a-InGaZnO4 obtained at a quenching rate of 270 K ps⁻¹, Zn atom (bonded to 4 O; 3.89 Å from the defect) at interstitial H (charge -1; as a hydroxyl; nearest metals Ga at 2.5 Å, Ga at 2.6 Å, Zn at 2.6 Å, Ga at 2.8 Å and Zn at 2.9 Å); LAK on r2SCAN geometries (remark: such values missed their lab check; a learned potential made the glass; it may ionize in a larger cell; metals trap two of the electrons, and in HSE06 such forms are almost never as stable as charge +1); ⁶⁷Zn NMR quadrupolar coupling parameter C_Q: 32.6 MHz
CN adsorbed on Mo(111), slab cell with a surface area of 1.2 nm²; optB88-vdW//rev-vdW-DF2 (remark: the surface itself rearranges); ΔE_f per adsorbate at θ = 11.6 nm⁻² (ref. CH4(g), NH3(g), H2(g)): 1.53 eV; ΔE_f per adsorbate at θ = 15.0 nm⁻² (ref. CH4(g), NH3(g), H2(g)): 1.82 eV
alpha-quartz silicon dioxide [P3221], germanium–oxygen complex (Ge(Si)–O(i)), charge +2, spin 1, about C1 symmetry, nucleus: O with 2 Si at 1.61 to 1.62 Å, 2.81 Å from the atom with the most spin; r2SCAN on HSE06 geometries; C_Q(¹⁷O): -5.10 MHz; Voronoi atomic spin population ρ: 0.016 electrons
ferroelectric Pca2_1 ZrO2(001) film sandwiched between N-terminated VN(111) electrodes under short-circuit conditions, 8 cation monolayers, rocksalt VN epitaxially strained to the ferroelectric, atomically sharp interfaces, monodomain, P referenced to the Fm-3m fluorite phase; LDA on r2SCAN+rVV10 geometries (remark: the same calculation in HSE06 missed its lab check; the electrode is strained by up to 5.0%; an electrode reconstructed); electron barrier height for polarization directed away from the interface: 1.77 eV; Schottky barrier for electrons Φ_Bn (P toward the contact): 2.21 eV; p-type Schottky barrier with polarisation pointing away from the interface: 2.07 eV; hole injection barrier at the electrode to which the polarization points: 1.63 eV
wurtzite GaN alloyed with La at 33.3% of the cation sites, (0001)-oriented film at -3% biaxial strain, single Ga32La16N48 special quasirandom structure, monodomain; DFT (PBEsol) (remark: not checked against measurements); C11: 193 GPa; C12: 113 GPa; C13: 96 GPa; C33: 216 GPa; C44: 31 GPa
initially clean Cu(110) after adsorption of 2.8 H atoms per nm², 0.72 nm² slab cell; r2SCAN+rVV10; average Bader charge, before surface modification, on surface Cu atoms that receive 1 added H: -0.01 e; mean Bader charge of surface Cu bonded to 1 added H, after modification: 0.10 e; avg. Cu-Cu back bond length, surface before modification, intact bonds, surface Cu with 1 added H: 2.496 angstrom; final mean length of surviving Cu–Cu back bonds at surface Cu coordinated by 1 added H: 2.509 angstrom
gas-phase protolysis Ru(C2H5)Cp(CO)2 + HCOOH → Ru(C2H5)(HCOO)(CO)2 + CpH; ωB97X-D3(BJ) (ωB97X-V for some structures); ΔS‡ (298 K, 1 bar, singlet path, vs. separated reactants): -175.2 J/(mol K); ZPE contribution to ΔH‡ relative to the separated reactants on the singlet surface: -12.7 kJ/mol
Ta on W's site beside a vacancy of Se in free-standing monolayer 2H-WSe2; HSE06 hybrid DFT; favoured charge state q for E_F in the middle of the gap: -1 e; most positive stable charge state: 0.00 e; smallest stable q (signed): -1 e
monoclinic HfO2 [P21/c], S on O's site next to interstitial H, charge -1, at a 3-fold site of O, C1 symmetry; RPBE at r2SCAN's lattice; defect bond length d_H-Hf (shortest): 1.915 angstrom
Rb–Sr pair (neutral atoms, isolated), lowest-energy state found, with respect to the isolated atoms; scalar-relativistic LDA (remark: not checked against measurements); two-body interaction energy at 1.3 Å separation: 68.74 eV; two-body interaction energy at 1.4 Å separation: 48.75 eV; two-body interaction energy at 1.5 Å separation: 34.96 eV; two-body interaction energy at 1.6 Å separation: 25.30 eV; two-body interaction energy at 1.8 Å separation: 13.52 eV; two-body interaction energy at 2 Å separation: 7.490 eV
clean W(110), N atom (in C2H6N; bonded to 2 C, and to 2 W of the surface; one of 2 alike) of reacted Sn(NMe2)4 (split into C4H12N2Sn (on W) and 2 × C2H6N (on W)), surface coverage 0.88 nm⁻²; PBEsol ΔSCF on r2SCAN+rVV10 geometries (remark: not checked against measurements; other products may be lower); N 1s core-level shift (CLS) from N bonded to 2 C and one Sn in the isolated Sn(NMe2)4 molecule, aligned to the vacuum level by adding the adsorbate-free slab's work function: 0.14 eV
gas-phase reaction AlCl2(dmae) → AlCl2 + dmae, dmae: 2-dimethylaminoethoxo; a collision-limit estimate on r2SCAN-D4//PBE0-D3(BJ) (remark: not checked against measurements); upper-limit estimate of log10(k_∞ / s⁻¹) at T = 200 °C: -39.4; upper-limit estimate of log10(k_∞ / s⁻¹) at T = 300 °C: -28.9; upper-limit estimate of log10(k_∞ / s⁻¹) at T = 400 °C: -21.5
Ir(111), with a quarter layer of O in fcc hollows (2×2), C atom (in CH; bonded to H, and to O and Ir of the surface) of reacted CH2 (split into CH (on Ir and O) and H (on Ir)), coverage 0.98 per nm²; RPBE ΔSCF on r2SCAN+rVV10 geometries (remark: not checked against measurements; other products may be lower); C 1s chemical shift from carbon bonded to 4 H in the free CH4 molecule, vacuum-referenced by adding the adsorbate-free surface's work function: -0.24 eV
Br-atom loss on electron ionization of gaseous SnClBr2 (products: SnClBr⁺ + Br + 2 e⁻); CCSD(T)//ωB97X-D3(BJ) (remark: not checked against measurements); thermodynamic energy threshold E_thr at 0 K: 11.06 eV
gas-phase dissociation Ge(OH)(acac)⁻ → Ge(OH) + acac⁻, acac: acetylacetonato; ωB97M-V//ωB97X-D3(BJ) (remark: not checked against measurements); D(0 K): 1.94 eV
adsorbed Ta atom on Si-terminated Ta2Si(211) (CuAl2 type), surface atoms displaced to the lowest-energy structure found in the as-cut cell; r2SCAN + transition-state theory with r2SCAN vibrations (remark: this method missed its lab check on pure metals' adatoms; a lower path may exist; may include the magnetism of the slab's underside; uses lower magnetic states in which it wasn't relaxed; this form of the face wouldn't be stable in equilibrium); log₁₀(D_⊥ / cm² s⁻¹) of the defect at 300 °C, perpendicular to [-111]: -20.6; log10 [δ_sD_s (cm³/s)] across [-111], 100 °C, stoichiometric compound: -50.4; log10 [δ_sD_s (cm³/s)] across [-111], 300 °C, stoichiometric compound: -35.5; log10 [δ_sD_s (cm³/s)] across [-111], 400 °C, stoichiometric compound: -31.3
wurtzite GaN alloyed with Sc at 8.33% of the cation sites, zero stress, one Ga44Sc4N48 special quasirandom structure (SQS); r2SCAN meta-GGA (remark: the same calculation in r2SCAN+rVV10 missed its lab check); in-plane optical dielectric constant (perpendicular to c): 5.48; extraordinary component of the high-frequency dielectric tensor, E ∥ c: 5.64
monoclinic zirconium dioxide, cobalt at the zirconium position (CoZr), spin magnetic moments of 4 and 3 μB in charge states -1 and -2, respectively; HISS (remark: the host also self-traps holes; such values missed their lab check); vertical optical emission energy, defect to valence band, charge -2 before capture: 1.25 eV; vertical photoionization energy for hole emission from charge state -1: 3.45 eV
surface reaction Ta(NH3)F(ads) → Ta(NH2)(HF)(ads) on N-terminated ε-TaN(10-11); rev-vdW-DF2 (remark: this method puts whole depositions too far uphill); energy of reaction with all species adsorbed separately: 1.50 eV
bare 4H-SiC(11-20), surface Si atom (bonded to 4 C; 1.5 Å below the surface's top heavy atom; one of 8 alike); r2SCAN ΔSCF on r2SCAN+rVV10 geometries; vacuum-referenced Si 2p3/2 core-level binding energy calibrated against one experimental peak: 105.42 eV; binding energy offset of the silicon 2p3/2 photoemission peak from the substrate's own peak: -0.12 eV; Si 2p3/2 initial-state shift vs. the substrate line: -0.19 eV; core-hole screening contribution to the Si 2p3/2 BE shift relative to the substrate signal: 0.07 eV
SiCl2I2* ⟶ SiCl2I* + I* at the Ni-terminated (100) facet of δ-phase Ni2Si (lattice constants b < a < c); r2SCAN+rVV10//rev-vdW-DF2 (remark: the same calculation in rev-vdW-DF2 missed its lab check; the barrier may be too low, as DFT didn't follow the whole path); transition-state energy relative to the adsorbed reactant: 0.41 eV; transition-state level on the energy profile, with the gas-phase reactant as zero: -1.46 eV
gaseous NiCl2(py), name: dichloro(pyridine)nickel; ωB97M-V//ωB97X-D3(BJ) (remark: a ground state's spin is unsure; spin-contaminated); energy change of the cation on relaxation from the neutral geometry: -0.39 eV
wurtzite AlN with In on 33.3% of the cation sites, (0001) film at +2% biaxial strain, one quasi-random Al32In16N48 cell; r2SCAN meta-GGA (remark: not checked against measurements); open-circuit LA velocity along c, v_L^D: 8.12 km s⁻¹
rhodium silicide [Pnma], off-stoichiometric, +0.2 at.% Si; r2SCAN + dilute-defect thermodynamics (remark: this method missed its lab check on diffusion in compounds); effective diffusion activation energy along [100] at 300 °C, Si vacancy mechanism, sum of formation and migration energies: 5.32 eV